When SiSe2 (I-42d) is calculated with HSE06, on the structure from r2SCAN+rVV10, the ε∞ (HSE06) is 5.81.
When Zn2TiGeN4 (Pc) is calculated with HSE06, on the structure from r2SCAN, the ε∞ (HSE06) is 5.86.
We ran HSE06, on the structure from r2SCAN+rVV10 on SrBe(CN2)2 (Pnma) and found that its ε∞ (HSE06) is 3.25.
We ran HSE06, on the structure from r2SCAN+rVV10 on the barium tin sulfide BaSn7S8 (R3) and found that its ε∞ (HSE06) is 8.64.